First-principles data

## TiIr2In [P4/mmm]
PBEsol+DMFT results
max. long-lived d moment (PM state): 0.049 Bohr magnetons
largest instantaneous d-shell moment m_inst: 1.507 Bohr magnetons
ratio of the quasiparticle effective mass to the band mass: 1.047

## orthorhombic ordered In0.25Ga0.75N [Pmm2, orthorhombic], neutral missing gallium atom (site 1 of 2), 32-site supercell, all Δμ = 0 relative to the elemental phases
DFT-r2SCAN results
E_f: 7.36 eV

## tetragonal LaScRhSi2 [I-4m2, tetragonal], neutral missing rhodium atom, supercell of 25 atoms
DFT-r2SCAN results
DOS near EF (about ±0.4 eV): 0.414 states/eV per atom

## monoclinic Y3Sc2In3N8 [C2/m, monoclinic], neutral missing indium atom (site 1 of 2), 32-site supercell, all Δμ = 0 relative to the elemental phases
DFT-PBEsol results
remark: doubtful
E_f: 5.20 eV

## MAX-phase V2GaC, gold on the vanadium site, substitution level 1/16
optB88-vdW results
DOS near EF (about ±0.4 eV): 0.630 states/eV per atom

## rhombohedral CsBr3 (11-20) surface [R-3m, rhombohedral], 9.6 Å thick film
HISS+SOC results
conduction band minimum below the vacuum level: 3.95 eV

## β-Li3PO4, bromine on the oxygen site (site 3 of 3), substitution level 1/16
PBEsol+SOC results
net spin magnetization integrated over the cell: 1 Bohr magnetons
maximum local spin moment: 0.260 Bohr magnetons
magnitude of the largest atomic orbital magnetic moment: 0.005 Bohr magnetons

## triclinic ordered Mo2.5W0.5FeS4 [P1, triclinic]
DFT-r2SCAN results
average volume per atom: 17.0 Å^3/atom

## trigonal ordered Hf0.625Zr0.375C [P3m1, trigonal], tantalum on the zirconium site (site 2 of 3), substitution level 1/9
DFT-r2SCAN results
ΔE_sub: 0.56 eV

## rhombohedral Zr8C5N3 [R-3m, rhombohedral]
rMS-RPBEl results
enthalpy of formation: -1.25 eV/atom

## rhombohedral Ca2LaBiO6 [R-3, rhombohedral]
r2SCAN+D3(BJ)-ATM results
enthalpy of formation: -2.62 eV/atom

## monoclinic SbP5 (001) surface [P2_1/m, monoclinic], 16.3 Å thick film
SG4 results
remark: doubtful: it includes the strain energy of another functional's geometry
γ_surf: 0.41 J/m²